scandium-doped zinc blende Zn₀.₆₇Mg₀.₃₃O, 12.5% of cation sites, with vacancy compensation on 6.25% of cation sites (σ = 0, single SQS configuration, Zn₂₃Mg₁₆Sc₆O₄₈) was studied in r²SCAN (remark: not checked against measurements), where its energy relative to the wurtzite phase equals 18.4 meV per formula unit.